r²SCAN predicts that the (103) surface of YPt5Al2 (I4/mmm) (ending in Pt over Al and, on the other side, ending in Pt over Pt and Al) has a mean surface energy of 1.95 J/m² and a mean tensile surface stress averaged over directions of 1.8 N/m.